Calculated properties

BaMg2Se3 in Immm, #71 (temperature: 300 K) was studied in r2SCAN+rVV10, where its phonon frequency below which 50% of the heat is carried equals 53 1/cm and its phonon frequency below which 90% of the heat is carried equals 158 1/cm. PbTe2 in Pa-3, #205 was studied in r2SCAN + spin-orbit coupling (remark: The undoped crystal's own electrons and holes change the coefficient by 10 μV/K or more up to 10¹⁹ per cm³ at 300 K, up to 10¹⁹ at 600 K and up to 10²⁰ at 900 K, and the second set's often at heavier doping and lower temperature too. Those values hang on the gap, and on giving electrons and holes the same relaxation time. r2SCAN can close a real gap. HSE06 gives these bands no gap), where its 300 K conductivity-to-relaxation-time ratio (undoped) equals 0.65 ×10¹⁸ per Ω m s, its 600 K conductivity-to-relaxation-time ratio (undoped) equals 2.8 ×10¹⁸ per Ω m s and its 900 K conductivity-to-relaxation-time ratio (undoped) equals 5.9 ×10¹⁸ per Ω m s. Within r2SCAN+rVV10, ZrNBr in R-3m, #166 is found to have an E_f of -1.94 eV per atom. Within r2SCAN+rVV10 and r2SCAN, Y2SeS2 in Immm is found to have a wavenumber ν̃ of the most intense IR line of 258 1/cm, an integrated IR intensity (strongest peak) of 1054 km/mol, an infrared intensity sum of 2574 km/mol and a maximum polar-mode LO frequency ωLO of 372 1/cm. ZnInGaSe4 in I-4, #82 was studied in r2SCAN + spin-orbit coupling, where its thermoelectric power of the undoped crystal parallel to the a axis at 900 K equals -586 μV K⁻¹ and its Seebeck coefficient Sc of the undoped material at 900 K equals -587 μV K⁻¹. Within r2SCAN+U, Ba2InMoO6 in I4/mmm, #139 is found to have a largest phonon frequency in the Brillouin zone of 799 1/cm, a mean phonon frequency of 284 1/cm, a ΘD from the first moment of the phonon DOS of 546 K, a width of the widest forbidden frequency range between phonon bands of 75 1/cm, a zero-point energy (ZPE) of 52.9 meV atom⁻¹ and a specific isochoric heat capacity cv at T = 298 K of 0.357 J/(g K). Mobile holes (h⁺) in Sr(OH)Cl in P63mc, #186 was studied in HSE06 + spin-orbit coupling (remark: The holes are so heavy that they may hop rather than move in bands, which the calculation assumes), where its thermopower at 300 K for a doping level of 1e+18 cm⁻³ equals 749 μV K⁻¹, its thermopower at 300 K for a doping level of 1e+19 cm⁻³ equals 551 μV K⁻¹, its thermopower at 300 K for a doping level of 1e+20 cm⁻³ equals 358 μV K⁻¹ and its thermopower at 300 K for a doping level of 1e+21 cm⁻³ equals 185 μV K⁻¹. Electrons as charge carriers in BiTeSe in C2/m, #12 was studied in r2SCAN + spin-orbit coupling (remark: The undoped crystal's own electrons and holes change the coefficient by 10 μV/K or more up to 10¹⁹ per cm³ at 300 K, up to 10²⁰ at 600 K and up to 10²⁰ at 900 K, and the second set's often at heavier doping and lower temperature too. Those values, of which some even have their sign reversed, hang on the gap, and on giving electrons and holes the same relaxation time. r2SCAN usually makes a gap too narrow. HSE06 gives these bands a gap of 0.04 eV), where its thermopower at 600 K for a doping level of 1e+18 cm⁻³ equals 23 μV K⁻¹, its thermopower at 600 K for a doping level of 1e+19 cm⁻³ equals -32 μV K⁻¹, its thermopower at 600 K for a doping level of 1e+20 cm⁻³ equals -177 μV K⁻¹ and its thermopower at 600 K for a doping level of 1e+21 cm⁻³ equals -42 μV K⁻¹.